{"formula": "zinc-blende GaP", "sg": "F-43m", "case": "N on P's site next to O on P's site, charge +1, Cs symmetry, local vibrational mode: the 2nd highest of 6", "xc": "r2SCAN", "KE(defect N)/KE(mode)": 0.89, "vibration angle of the defect's N atom from a ⟨110⟩ direction [degrees]": 0}
{"formula": "wurtzite ZnO", "sg": "P63mc", "case": "Al on Zn's site next to Sn on Zn's site, charge +1, Cs symmetry, local vibrational mode: the 2nd highest of 7", "xc": "r2SCAN", "remark": "the structure may be metastable in r2SCAN", "KE(defect Al)/KE(mode)": 0.41, "mode kinetic energy fraction on O at 1.78 Å from the defect Al atom (higher value of 2 such neighbors)": 0.30, "KE(O)/KE(mode) for O at 1.78 Å from defect Al (lower ratio of 2 such atoms)": 0.25, "tilt of the defect Al atom's oscillation direction away from the c-axis [degrees]": 89}
{"formula": "zinc-blende SiGe", "sg": "F-43m", "case": "P on Ge's site next to interstitial O, an ordered alloy, charge -1, C2v symmetry, local vibrational mode: the highest of 8, an asymmetric Si-O-Si stretch", "xc": "r2SCAN", "KE(defect O)/KE(mode)": 0.80, "fraction of the mode's kinetic energy on a Si atom 1.72 Å from the defect's O atom (larger fraction of 2 such atoms)": 0.10, "lower of the kinetic energy distribution (KED) fractions for the 2 silicon atoms 1.72 Å from the defect's oxygen": 0.10, "vibration angle of the defect's O atom from a ⟨110⟩ direction [degrees]": 0}
{"formula": "zinc-blende ZnSe", "sg": "F-43m", "case": "interstitial H next to interstitial H, charge 0, D2d symmetry, local vibrational mode: the highest of 3, mainly a stretch of H-H", "xc": "r2SCAN", "kinetic energy distribution (KED) fraction for one of the two H atoms in the defect": 0.50, "E_kin(atom)/E_kin(mode) for the other of the two H atoms in the defect": 0.50, "angle between ⟨100⟩ and the displacement of the other of the two H atoms in the defect [degrees]": 2}
{"formula": "2H-S2W", "case": "Mo dopant on a W site complexed with H in an interstitial position (Mo_{W}–H_{i}), 2H polytype, at the measured lattice, charge -1, Cs symmetry, local vibrational mode: the 4th highest of 4, mostly of atoms other than the defect's H, in a phonon gap", "xc": "r2SCAN", "normalized kinetic energy distribution (KED) weight in the mode for a neighboring S atom 1.45 Å away from the defect's H": 0.74, "KE(defect H)/KE(mode)": 0.03}
{"formula": "diamond cubic Si", "sg": "Fd-3m", "case": "substitutional Al complexed with substitutional N (Al_{Si}–N_{Si}), charge -1, Cs symmetry, local vibrational mode: the 2nd highest of 2", "xc": "r2SCAN", "KE(defect N)/KE(mode)": 0.74, "fraction of the mode's kinetic energy on a Si atom 1.80 Å from the defect's N atom (larger fraction of 2 such atoms)": 0.09, "lower of the kinetic energy distribution (KED) fractions for the 2 silicon atoms 1.80 Å from the defect's nitrogen": 0.08, "KE(defect Al)/KE(mode)": 0.07, "vibration angle of the defect's N atom from a ⟨111⟩ direction [degrees]": 24}
{"formula": "diamond-cubic Ge", "case": "substitutional Al complexed with substitutional As (Al_{Ge}–As_{Ge}), at the measured lattice, charge 0, C3v symmetry, local vibrational mode: the highest of 2, 2-fold degenerate", "xc": "r2SCAN", "KE(defect Al)/KE(mode)": 0.76, "largest single-atom fractional contribution to the mode kinetic energy among the 3 Ge neighbors 2.44 Å away from the Al of the defect": 0.07, "fraction of the mode's kinetic energy on a Ge atom 2.44 Å from the defect's Al atom (2nd largest fraction among 3 such atoms)": 0.07, "fraction of the mode's kinetic energy on a Ge atom 2.44 Å from the defect's Al atom (3rd largest fraction among 3 such atoms)": 0.07}
{"formula": "wurtzite GaN", "sg": "P63mc", "case": "Ca dopant on a Ga site complexed with F in an interstitial position (Ca_{Ga}–F_{i}), charge -2, Cs symmetry, local vibrational mode: the 4th highest of 8 found about its light atoms, mostly of atoms other than the defect's F, in a phonon gap", "xc": "r2SCAN", "remark": "further local modes may be missing", "mode kinetic energy fraction on N at 2.33 Å from the defect F atom (higher value of 2 such neighbors)": 0.20, "modal KE fraction (nearby N, maximum of 3 values)": 0.19, "KE(N)/KE(mode) for N at 2.33 Å from defect F (lower ratio of 2 such atoms)": 0.14, "fraction of the mode's kinetic energy on a nearby N atom (2nd largest contribution among 3 such atoms)": 0.08, "squared amplitude of the normalized mass-weighted eigenvector on a nearby N atom (3rd largest value among 3 such atoms)": 0.05, "KE(defect F)/KE(mode)": 0.03}
{"formula": "HfO4Zr", "sg": "Pc", "case": "Si dopant on a Hf site complexed with a Si dopant on a Hf site (Si_{Hf}–Si_{Hf}), polar orthorhombic phase, Hf and Zr in alternate (001) planes, charge 0, C1 symmetry, local vibrational mode: the 2nd highest of 3 found about its light atoms, mainly a stretch of O-Si", "xc": "r2SCAN", "remark": "may lie within the host's longitudinal optical band", "KE(O)/KE(mode) for O at 1.71 Å from defect Si (lower ratio of 2 such atoms)": 0.02}
{"formula": "4H-CSi", "sg": "P63mc", "case": "Mg dopant on a Si site complexed with a vanadium dopant on a Si site, 4H polytype, charge -1, Cs symmetry, local vibrational mode: the 5th highest of 5, mostly of atoms other than the defect's Mg, in a phonon gap", "xc": "r2SCAN", "remark": "the structure may be metastable in r2SCAN", "kinetic energy fraction of the mode localized on a C neighbor at 2.13 Å from the defect Mg": 0.51, "normalised kinetic energy distribution (KED) weight of the Si atom contributing more to the mode out of 2 nearby": 0.09, "normalised kinetic energy distribution (KED) weight of the Si atom contributing less to the mode out of 2 nearby": 0.09, "KE(defect Mg)/KE(mode)": 0.03, "kinetic energy fraction of the mode localized on a V atom near the defect": 0.02, "kinetic energy fraction of the mode localized on a C atom near the defect": 0.02}
{"formula": "A-type La2O3", "case": "Al dopant on a La site complexed with a Zr dopant on a La site (Al_{La}–Zr_{La}), charge +1, C1 but nearly Cs symmetry, local vibrational mode: the 2nd highest of 4 found about its light atoms", "xc": "r2SCAN", "normalized kinetic energy distribution (KED) weight in the mode for a neighboring O atom 1.77 Å away from the defect's Al": 0.43, "normalized kinetic energy distribution (KED) weight in the mode for a neighboring O atom 1.80 Å away from the defect's Al": 0.29, "KE(defect Al)/KE(mode)": 0.22, "tilt of the defect Al atom's oscillation direction away from the c-axis [degrees]": 90}
{"formula": "zinc-blende InP", "sg": "F-43m", "case": "Si dopant on an In site (Si_{In}), charge +1, Td symmetry, local vibrational mode: the highest of 2 found about its light atoms, 3-fold degenerate", "xc": "r2SCAN", "remark": "further local modes may be missing", "KE(defect Si)/KE(mode)": 0.59, "largest single-atom fractional contribution to the mode kinetic energy among the 4 P neighbors 2.31 Å away from the Si of the defect": 0.10, "fraction of the mode's kinetic energy on a P atom 2.31 Å from the defect's Si atom (2nd largest fraction among 4 such atoms)": 0.10, "fraction of the mode's kinetic energy on a P atom 2.31 Å from the defect's Si atom (3rd largest fraction among 4 such atoms)": 0.10, "4th largest fractional contribution to the mode kinetic energy among the 4 P neighbours 2.31 Å away from the Si of the defect": 0.10}
{"formula": "α-quartz SiO2", "sg": "P3221", "case": "C on Si's site next to interstitial Cu, charge 0, C1 symmetry, local vibrational mode: the highest of 3, mainly a stretch of O-C", "xc": "r2SCAN", "KE(defect C)/KE(mode)": 0.51, "normalized kinetic energy distribution (KED) weight in the mode for a neighboring O atom 1.28 Å away from the defect's C": 0.40, "tilt of the defect C atom's oscillation direction away from the c-axis [degrees]": 47}
{"formula": "orthorhombic HfO2", "sg": "Pca21", "case": "O self-interstitial complexed with the O self-interstitial (O_{i}–O_{i}), charge 0, at a 3-fold site of O, C1 symmetry, local vibrational mode: the 2nd highest of 2, mainly a stretch of O-O", "xc": "r2SCAN", "normalised kinetic energy distribution (KED) weight in the mode for a neighbouring O atom 1.46 Å away from the defect's O": 0.55, "E_kin(atom)/E_kin(mode) for the other of the two O atoms in the defect": 0.42}
{"formula": "bixbyite In2O3", "case": "Ge dopant on an In site complexed with a N dopant on an O site (Ge_{In}–N_{O}), charge +3, C1 symmetry, local vibrational mode: the 2nd highest of 2, mainly a stretch of Ge-N", "xc": "r2SCAN", "KE(defect N)/KE(mode)": 0.79, "kinetic energy fraction of the mode localized on a Ge neighbor at 1.87 Å from the defect N": 0.13, "normalized kinetic energy distribution (KED) weight in the mode for a neighboring O atom 1.36 Å away from the defect's N": 0.03, "vibration angle of the defect's N atom from a ⟨100⟩ direction [degrees]": 18}
{"formula": "zinc-blende AsGa", "case": "Be dopant on a Ga site complexed with a Ga monovacancy (Be_{Ga}–V_{Ga}), charge -1, Cs symmetry, local vibrational mode: the 3rd highest of 3", "xc": "r2SCAN", "remark": "the ground state's spin is unsure", "KE(defect Be)/KE(mode)": 0.93, "normalized kinetic energy distribution (KED) weight in the mode for a neighboring As atom 2.31 Å away from the defect's Be": 0.04, "normalized kinetic energy distribution (KED) weight in the mode for a neighboring As atom 2.29 Å away from the defect's Be": 0.02, "vibration angle of the defect's Be atom from a ⟨110⟩ direction [degrees]": 13}
{"formula": "ZrSiO4", "sg": "I41/amd", "case": "Al on Si's site next to interstitial H, charge 0, C1 symmetry, local vibrational mode: the 3rd highest of 4, a bend or wag of H across its bond to O, in a phonon gap", "xc": "r2SCAN", "KE(defect H)/KE(mode)": 0.74, "normalized kinetic energy distribution (KED) weight in the mode for a neighboring O atom 0.98 Å away from the defect's H": 0.12, "tilt of the defect H atom's oscillation direction away from the c-axis [degrees]": 20}
{"formula": "anatase O2Ti", "sg": "I41/amd", "case": "N dopant on an O site complexed with a N dopant on an O site (N_{O}–N_{O}), charge +4, C2 symmetry, local vibrational mode: the only one, mainly a stretch of N-N", "xc": "r2SCAN", "kinetic energy distribution (KED) fraction for one of the two N atoms in the defect": 0.50, "E_kin(atom)/E_kin(mode) for the other of the two N atoms in the defect": 0.50, "angle between the c axis and the displacement of the other of the two N atoms in the defect [degrees]": 85}
{"formula": "MgO", "sg": "Fm-3m", "case": "N on O's site next to N on O's site, charge +2, D2h symmetry, local vibrational mode: the 2nd highest of 2", "xc": "r2SCAN", "fraction of the mode's kinetic energy on a Mg atom 2.01 Å from the defect's N atom (larger fraction of 2 such atoms)": 0.21, "E_kin(atom)/E_kin(mode) for the other of the two N atoms in the defect": 0.21, "lower of the kinetic energy distribution (KED) fractions for the 2 magnesium atoms 2.01 Å from the defect's nitrogen": 0.21, "kinetic energy distribution (KED) fraction for one of the two N atoms in the defect": 0.20, "angle between ⟨110⟩ and the displacement of the other of the two N atoms in the defect [degrees]": 0}
{"formula": "HfSiO4", "sg": "I41/amd", "case": "P on Si's site next to a vacancy of Hf, charge -3, C2v symmetry, local vibrational mode: the highest of 2", "xc": "r2SCAN", "KE(defect P)/KE(mode)": 0.37, "mode kinetic energy fraction on O at 1.50 Å from the defect P atom (higher value of 2 such neighbors)": 0.27, "KE(O)/KE(mode) for O at 1.50 Å from defect P (lower ratio of 2 such atoms)": 0.27, "tilt of the defect P atom's oscillation direction away from the c-axis [degrees]": 90}
{"formula": "monoclinic O2Zr", "case": "Ga dopant on a Zr site complexed with a Si dopant on a Zr site (Ga_{Zr}–Si_{Zr}), charge -1, C1 symmetry, local vibrational mode: the 3rd highest of 3", "xc": "r2SCAN", "remark": "may lie within the host's longitudinal optical band", "KE(defect Si)/KE(mode)": 0.26, "normalized kinetic energy distribution (KED) weight in the mode for a neighboring O atom 1.65 Å away from the defect's Si": 0.23, "mode kinetic energy fraction on O at 1.66 Å from the defect Si atom (higher value of 2 such neighbors)": 0.21, "KE(O)/KE(mode) for O at 1.66 Å from defect Si (lower ratio of 2 such atoms)": 0.20, "normalized kinetic energy distribution (KED) weight in the mode for a neighboring O atom 1.67 Å away from the defect's Si": 0.03}